orthorhombic NiPtCoAl [Pmmm, no. 47]
functional: WC
density of states within about 0.2 eV of the Fermi level: 1.028 states/eV per atom
mean Fermi velocity: 2.362 10⁵ m/s
spin polarisation near the Fermi level: -56.56 %
largest spin moment on one atom: 1.233 μB

tetragonal Co2BaAs2 [I4/mmm, no. 139]
functional: LAK
magnetic moment: 0.23 μB/atom

tetragonal OsMnSrO4 [I4mm, no. 107]
functional: r2SCAN meta-GGA
volume: 12.8 Å³/atom

cubic antiperovskite MgCNi3
functional: DFT (PBE)
density of states within about 0.2 eV of the Fermi level: 0.882 states/eV per atom